Computed values

o-hafnium oxide (#29), zirconium-on-hafnium substitution ($\mathrm{Zr_{Hf}}$), charge -1, spin 1/2, about C1 symmetry / HSE06 (remark: the electron may be partly the host's own) / net spin on all the Hf atoms: 0.21 electrons / net spin on all the O atoms: 0.31 electrons / net spin on all the Zr atoms: 0.48 electrons
bare α-Al2O3(0001), N atom (bonded to 2 C and Ta, and to Al of the surface; N-C 1.49 Å, N-Ta 2.22 Å, N-surface Al 1.99 Å) of intact adsorbed Ta(NMe2)5, coverage 0.73 per nm² / r2SCAN ΔSCF on r2SCAN+rVV10 geometries (remark: not checked against measurements; partly dissociated, with a bond stretched by over 18%; at best metastable, as a reacted form is lower) / core-level N 1s binding-energy shift (relative to N bonded to 2 C and Ta in gaseous Ta(NMe2)5, a mean over 5 such atoms): 1.39 eV / initial-state part of the N 1s shift (relative to N bonded to 2 C and Ta in gaseous Ta(NMe2)5, a mean over 5 such atoms): 2.04 eV / final-state (screening) part of the N 1s shift (relative to N bonded to 2 C and Ta in gaseous Ta(NMe2)5, a mean over 5 such atoms): -0.65 eV
rhombohedral YOF (R-3m), Ca on Y's site / HSE06 (remark: the host's gap may be too narrow; not checked against measurements) / transition level above valence band (+1/-1): 1.35 eV / transition level below conduction band (+1/-1): 5.29 eV
WSe$_2$ (tungsten diselenide), lattice Se atom given an initial recoil energy, 2H polytype, bonded to 3 W, 168-atom cell at 0 K, at r2SCAN+rVV10's lattice, kicked about 3° off [11-20], 47° from pointing at a bonded neighbour, on a line that passes 0.2 Å from the Se atom 3.3 Å ahead / r2SCAN molecular dynamics / farthest excursion of the struck atom (after a recoil of 27.1 eV): 2.93 Å / farthest excursion of the struck atom (after a recoil of 29.7 eV): 3.73 Å
baddeleyite (zirconia), fluorine–germanium complex ($\mathrm{F_{O}}$–$\mathrm{Ge_{Zr}}$), charge 0, spin 1/2, on the O site with 3 Zr at a mean 2.09 Å, about C1 symmetry, nucleus: O with 1 Ge at 1.89 Å and 3 Zr at 2.18 to 2.32 Å, 1.89 Å from the atom with the most spin / PBEsol on HSE06 geometries (remark: this charge is never the stable one) / isotropic ¹⁷O hyperfine coupling a: -28.9 MHz / axial ¹⁷O hyperfine coupling b (A∥ = a + 2b): -6.94 MHz / quadrupole coupling eQVzz/h of ¹⁷O: -3.54 MHz / net spin on the atom (in its Voronoi cell): 0.047 electrons
clean GaAs(111)A-(2×2) surface, neutral Ge atom on Ga's site, 1.66 nm² cell / HSE06-D3(BJ)//r2SCAN+rVV10 (remark: r2SCAN+rVV10 missed its lab check) / segregation energy from the fifth atomic layer to the top atomic layer (negative if favourable): -0.26 eV / segregation energy from the fifth atomic layer to the third atomic layer (negative if favourable): -0.27 eV
cubic Y2O3 (Ia-3), Zr on Y's site next to interstitial O, in its lowest form at each charge / DD-r2SCAN (remark: not checked against measurements) / transition level above valence band (-1/-2): 6.35 eV / pressure coefficient of the transition level's height above the valence band (-1/-2): 23 meV/GPa / pressure coefficient of the transition level's depth below the conduction band (-1/-2): 6 meV/GPa
amorphous oxide of Ga and Zn in the atomic ratio 1:1, O atom (bonded to 3 Ga at 1.86 to 2.03 Å), defect-free, quenched sample 3 / HSE06 on r2SCAN geometries (remark: such values missed their lab check; a learned potential made the glass) / quadrupole coupling C_Q of ¹⁷O: 5.79 MHz
SiO$_2$ film on Si$_3$N$_4$, Si atom (bonded to 3 N at 1.70 to 1.71 Å and 1 Sb at 2.62 Å; bonded to the added Sb; 4.7 Å into the amorphous Si3N4 from the other interface) at a Si dangling bond (backed by three N) with Sb in place of the Si (charge -2; 6.5 Å into the amorphous Si3N4 from the interface) in a stack / HSE06 (remark: one small model of the interface; the defect has rebonded away from its first site) / intrinsic-atomic-orbital (IAO) charge of Si (ground state): 1.17 e
As substituting for Si at the coincidence interface of tetragonal MoSi$_2$(110) with Ru(0001), one solute atom per 1.24 nm², matched at 7:19 surface cells, rotated by 4.2°, Ru strained by 1.6% and 1.3% / RPBE (remark: the same calculation in r2SCAN missed its lab check; an idealized interface, with no sites tried inside the Ru; the conductor would break within itself first) / Rice-Wang change in the work of separation per solute atom (negative if embrittling) (solute on the Ru fracture surface): -1.42 eV
H interstitial in amorphous In-Ga-Mg-O (In:Ga:Mg = 1:1:1), charge 0, as a hydroxyl whose O is bonded to Mg at 2.15 Å, In at 2.26 Å, In at 2.57 Å, with the next O 2.32 Å from H / r2SCAN (remark: a learned potential made the glass) / O-H bond length: 0.973 Å / Bader charge of H: 0.48 e
(110)-oriented silicon in which every top surface atom carries one H atom, etch step (*Si)(*SiH)2SiCl + Cl2(g) → (*SiH)2SiCl2 + *SiCl (Cl2 breaking the Si-Si back bond), 1.25 nm² cell / r2SCAN+rVV10 / zero-point correction to the reaction energy (from the separated reactants to the product): 0.05 eV
the reaction Ni(tmeda)Cl* + AlH(CH3)2Cl* → NiH(tmeda)Cl* + Al(CH3)2Cl* on Al-terminated Ni2Al3(10-11), tmeda: tetramethylethylenediamine / rev-vdW-DF2 (remark: the barrier may be far too high, as the path may not begin at the reactant's lowest pose) / Al-H distance in the transition state (breaking bond): 1.79 Å / Ni-H distance in the transition state (forming bond): 2.44 Å / magnitude of the transition state's imaginary frequency (rigid slab): 27 cm-1 / net Bader charge on the adsorbate in the transition state: -3.12 e / zero-point correction to the forward barrier: -0.03 eV
lone gallium adatom on suspended monolayer 1H-MoSe$_2$ with one oxygen dopant replacing an Se atom of the upper face, where it lands from below / r2SCAN+rVV10 / Bader charge of Ga: 0.59 e / Hirshfeld moment of Ga: 0.01 μB / net spin moment: 1 μB / shortest Ga-Se distance: 2.73 Å
amorphous oxide of Ga and Zn in the atomic ratio 2:1, O atom (bonded to 2 Ga and 1 Zn; 3.94 Å from the defect) at interstitial H (charge +1; as a hydroxyl; nearest metals Ga at 2.4 Å, Zn at 2.5 Å, Ga at 2.6 Å, Ga at 3.0 Å and Ga at 3.1 Å) / LAK on r2SCAN geometries (remark: such values missed their lab check; a learned potential made the glass) / quadrupole coupling C_Q of ¹⁷O: 4.61 MHz
gaseous tetracarbonylnickel (Ni(CO)4), O atom (bonded to C; one of 4 alike), isolated molecule / all-electron r2SCAN ΔSCF on r2SCAN+rVV10 geometries (remark: its lab check passed, but lacked some of these elements) / core-level O 1s binding-energy shift (relative to O bonded to 2 H in gaseous H2O): 0.36 eV